Calculated properties

At the GGA-PBEsol level, a tin-for-tantalum substitution (site 1 of 2) in HfTa2MoC4 (I-4m2, #119) (10% Sn) shows an average DOS within approximately ±0.4 eV of the Fermi level of 0.337 states/eV per atom.
According to BEEF-vdW, neutral interstitial nitrogen in HfRh2Ga (P4/mmm, #123) (32-atom cell) has an average DOS within approximately ±0.4 eV of the Fermi level of 0.420 states/eV per atom.
At the PET-OMat-S (machine-learned potential) level, Pd6SnSb2 (P-62m) (remark: without LO-TO splitting) shows a highest phonon wavenumber at q = 0 (without LO–TO splitting) of 193 1/cm.
At the HSE level, the In5AlAs6(10-10) surface (P31m, #157) (19.1 Å film) shows a theoretical smallest direct gap of 1.237 eV.
According to vdW-DF3-opt1, ordered Cd0.2Hg0.8S0.4Se0.6 (I-4m2, #119) (remark: doubtful: it includes the strain energy of another functional's geometry) has a heat of formation of -0.26 eV/atom.
According to r²SCAN, a manganese-for-iridium substitution in Mg4IrPtSn2 (P-6m2, #187) (1 in 4) (remark: doubtful) has a net magnetic moment of the simulation cell (spin only) of 2.819 Bohr magnetons.
At the SG4 level, an arsenic-for-sulfur substitution (site 1 of 2) in KIrS2 (R3m, #160) (1 in 14) shows an energy of substitution of 1.44 eV.
According to HSE, Hf substituting for Zr in Zr2Ti3CrN6 (P-1) (1 in 4) has an average DOS within approximately ±0.4 eV of the Fermi level of 0.291 states/eV per atom, a spin polarization near EF of -16.79 %, a net magnetic moment of the simulation cell (spin only) of 3.728 Bohr magnetons and a largest atomic spin magnetic moment of 2.461 Bohr magnetons.